Compound	System	Theory	Remark	Result
Al2O3(0001) (α phase, clean surface)	F atom (bonded to C, and to Al of the surface; one of 2 alike) of intact adsorbed hexafluoroacetylacetone (enol), surface coverage 0.73 nm⁻²	r2SCAN ΔSCF on r2SCAN+rVV10 geometries	not checked against measurements; at best metastable, as a reacted form is lower; a bond of the surface opens	core-level F 1s binding-energy shift (relative to F bonded to C in gaseous Hhfac, a weighted mean over 4 such atoms) -0.71 eV; initial-state part of the F 1s shift (relative to F bonded to C in gaseous Hhfac, a weighted mean over 4 such atoms) 0.80 eV; final-state (screening) part of the F 1s shift (relative to F bonded to C in gaseous Hhfac, a weighted mean over 4 such atoms) -1.51 eV
clean Ge(100)-p(2×2) surface with asymmetric dimers	F atom (bonded to Ge of the surface; one of 2 alike) of the adsorbed product of the step WF5* → WF4* + F* (earlier: WF6 dissociates at its bond to F), surface coverage 0.78 nm⁻²	PBEsol ΔSCF on r2SCAN+rVV10 geometries	not checked against measurements; the product may have lower forms; less sure, as electrons probably drifted into a level that the hole pulls down	F 1s binding energy shift relative to F bonded to W in gas-phase WF6 -4.79 eV
bare Mo(110) surface	F atom (bonded to C, and to Mo of the surface; F-C 1.45 Å, F-surface Mo 2.34 Å; one of 2 alike) of intact adsorbed hexafluorobutadiene, surface coverage 0.89 nm⁻²	PBEsol ΔSCF on r2SCAN+rVV10 geometries	not checked against measurements; at best metastable, as a reacted form is lower	ΔEB(F 1s) + Φ(adsorbate-free surface), relative to gaseous C4F6 F bonded to C at 1.31 Å -4.13 eV
bare Cu(111) surface	F atom (bonded to I, and to Cu of the surface; F-I 2.01 Å, F-surface Cu 2.27 Å; one of 2 alike) of intact adsorbed IF5, surface coverage 1.14 nm⁻²	PBEsol ΔSCF on r2SCAN+rVV10 geometries	not checked against measurements; partly dissociated, with a bond stretched by over 18%	ΔEB(F 1s) + Φ(adsorbate-free surface), relative to the average over 5 F bonded to I in gaseous IF5 -4.39 eV
hydroxylated m-HfO2(-111) with terminal and bridging OH coverages of 2.3 and 2.3 nm⁻²	F atom (bonded to Si, and to Hf of the surface) of intact adsorbed SiMe3F, surface coverage 0.76 nm⁻²	r2SCAN ΔSCF on r2SCAN+rVV10 geometries	not checked against measurements; at best metastable, as a reacted form is lower	core-level F 1s binding-energy shift (relative to F bonded to Si in gaseous SiMe3F) 0.37 eV; initial-state part of the F 1s shift (relative to F bonded to Si in gaseous SiMe3F) 1.94 eV; final-state (screening) part of the F 1s shift (relative to F bonded to Si in gaseous SiMe3F) -1.57 eV
pristine anatase TiO2(101)	F atom (bonded to Mo; F-Mo 1.84 Å; one of 2 alike) of intact adsorbed MoF6, surface coverage 0.86 nm⁻²	HSE06 ΔSCF on r2SCAN+rVV10 geometries	not checked against measurements; at best metastable, as a reacted form is lower	F 1s binding energy shift relative to F bonded to Mo in gas-phase MoF6 -2.77 eV
bare Ir(111) surface	F atom (bonded to C; one of 6 alike) of intact adsorbed hexafluorobutadiene, surface coverage 0.98 nm⁻²	RPBE ΔSCF on r2SCAN+rVV10 geometries	not checked against measurements	ΔEB(F 1s) + Φ(adsorbate-free surface), relative to the average over 6 F bonded to C in gaseous C4F6 -3.64 eV
Si(100)-(2×1), with one NH2 and one H on each dimer, and every NH2 on the same side of the row	F atom (in C5H2F6O2; bonded to C; one of 6 alike) of reacted hexafluoroacetylacetone (enol) (inserted into a surface Si-Si bond), coverage 0.85 per nm²	HSE06 ΔSCF on r2SCAN+rVV10 geometries	not checked against measurements; other products may be lower	F 1s binding energy shift with respect to F bonded to C in Hhfac vapor, average of 6 like atoms -2.32 eV
beta-Ga2O3 (010) (clean surface)	F atom (in C4F5; bonded to C; F-C 1.39 Å; one of 4 alike) of reacted hexafluorobutadiene (split into F (on Ga) and C4F5 (on Ga and O)), surface coverage 0.73 nm⁻²	PBEsol ΔSCF on r2SCAN+rVV10 geometries	not checked against measurements; the surface is metastable, as it has a lower form; other products may be lower	core-level F 1s binding-energy shift (relative to F bonded to C in gaseous C4F6, a weighted mean over 6 such atoms) -2.35 eV
clean GaAs(110) slab	F atom (bonded to B; F-B 1.34 Å) of intact adsorbed BF3, surface coverage 0.74 nm⁻²	r2SCAN ΔSCF on r2SCAN+rVV10 geometries	not checked against measurements	F 1s binding energy shift relative to F bonded to B in gas-phase BF3 -3.84 eV; ΔBE_initial(F 1s) vs. F bonded to B in BF3(g) -1.47 eV; F 1s core-level shift minus its initial-state part, relative to F bonded to B in gas-phase BF3 -2.37 eV
gallium nitride GaN	defect pair of a F-on-N substitution and a Mg-on-Ga substitution, charge -1, atom: F with 2 Ga at 1.90 to 2.20 Å and 1 Mg at 1.91 Å, part of the defect	HSE06 ΔSCF on r2SCAN geometries	such values missed their lab check, which had only other elements	F 1s BE shift referenced to the fluorine-on-nitrogen defect with charge +2 -2.37 eV
bare InP(110)	F atom (bonded to 2 In of the surface; one of 2 alike) of reacted ClF3 (split into Cl (on In and P), 2 × F (on In) and F (on P)), coverage 0.68 per nm²	PBEsol ΔSCF on r2SCAN+rVV10 geometries	not checked against measurements; other products may be lower	core-level F 1s binding-energy shift relative to F bonded to Cl in gaseous ClF3, a mean over 3 such atoms -4.27 eV